Calculated properties

WC run on triclinic As1 Ga2 In1 P1 Sb1 [P1] (remark: doubtful: it includes the strain energy of another functional's geometry) finished: energy of mixing from InGa2PAs2 and InGa2PSb2 in the Imm2 structure = 9.374 meV/atom
PBEsol run on triclinic As3 Ga4 In2 P2 Sb1 [P1] finished: energy of mixing from InGa2PAs2 and InGa2PSb2 in the Imm2 structure = 8.623 meV/atom